DFT results

## InGeP in P3m1, same cell size and shape as AlGeP
PBEsol+D3 results
calculated minimum vertical band gap: 0.599 eV

## CdMg5SSe5 in P3m1
DFT (PBEsol) results
calculated minimum vertical band gap: 2.086 eV

## GeBr3 in R-3, on the lattice of GeI3
DD-RSH-CAM results
calculated minimum vertical band gap: 5.954 eV

## C16Co3CrNO14 in P2_1/m, at 4 gigapascals
r2SCAN+rVV10 results
calculated minimum vertical band gap: 1.882 eV

## ZrHfSnS6 in P3m1, same cell size and shape as ZrHfSnSe6
rev-vdW-DF2 results
calculated minimum vertical band gap: 1.599 eV

## C30H36Br2N2S4 in P-1
HSE06+D3 results
calculated minimum vertical band gap: 1.387 eV
orientationally averaged effective hole mass (harmonic average): 4.457 m_0

## Ca4Sb2S in I4/mmm
r2SCAN+SOC results
calculated minimum vertical band gap: 1.216 eV

## Cs2PbZn2S4 in C2/m
B3LYP results
calculated minimum vertical band gap: 3.031 eV

## CH8N4O4S in P-1, at 0.5 gigapascals
DD-r2SCANH results
calculated minimum vertical band gap: 9.546 eV

## orthorhombic ZnGeN2, +2% [001] uniaxial strain
DFT (r2SCAN) results
calculated minimum vertical band gap: 2.102 eV
lab value: ZnGeN2 (Pna21): band gap = 3.4 eV (vapor-liquid-solid grown, photoluminescence)

## Bi2Se2S in R3m
sX-LDA results
calculated minimum vertical band gap: 0.715 eV
orientationally averaged effective hole mass (harmonic average): 0.290 m_0

## Cs2KYBr6 in Fm-3m, +2.4% biaxial strain in the (001) plane
B3PW91 results
calculated minimum vertical band gap: 5.808 eV

## Cd3Mg4SSe6 in Cm
MS0 results
calculated minimum vertical band gap: 2.174 eV

## C6H6N2O2Te in P-1
M05-2X results
calculated minimum vertical band gap: 5.680 eV

## Na2Se5 in C2/m, +2.25% shear strain between [001] and [010]
HSE03 results
calculated minimum vertical band gap: 1.410 eV
median optical excitation energy: 3.197 eV

## Na3AsS4 in I-42m, same cell size and shape as Ag3AsS4
evGW@r2SCAN results
calculated minimum vertical band gap: 5.423 eV